Calculations on Sc2Al (I4/mcm) with r2SCAN meta-GGA yield a density of 2.85 g cm⁻³, an energy relative to competing phases of 117 meV/atom, a cohesion energy of 4.14 eV atom⁻¹ and a DOS at the Fermi level of 1.01 per eV per atom.
Calculations on SrLa2O4 (No. 166) with r2SCAN meta-GGA yield a density of 6.04 g cm⁻³, an energy relative to competing phases of 22 meV/atom and a cohesion energy of 6.46 eV atom⁻¹.
Calculations on Cu3InI6 (No. 157) with r²SCAN+rVV10 yield a density of 5.60 g cm⁻³, an energy relative to competing phases of 33 meV/atom and a cohesion energy of 2.71 eV atom⁻¹.
With r²SCAN+U, we obtain for ordered K0.5Na0.5CrO2 (No. 166) a density of 4.31 g cm⁻³ and an energy relative to competing phases of 4 meV/atom.
Calculations on Bi2CdMnO6 (No. 146) with r²SCAN+rVV10 yield a density of 8.69 g cm⁻³, an energy relative to competing phases of 88 meV/atom and a cohesion energy of 4.19 eV atom⁻¹.
Calculations on Zr2ReH6 (No. 139) with DFT (PBEsol) yield a density of 8.57 g cm⁻³ and a DOS at the Fermi level of 0.24 per eV per atom.
Calculations on Cs2RbAlBr6 (No. 225) with r²SCAN+rVV10 yield a density of 3.92 g cm⁻³, an energy relative to competing phases of 48 meV/atom and a cohesion energy of 3.24 eV atom⁻¹.
With r2SCAN meta-GGA, we obtain for RbCaZr2F11 (No. 8) a density of 3.72 g cm⁻³, an energy relative to competing phases of 38 meV/atom and a cohesion energy of 5.56 eV atom⁻¹.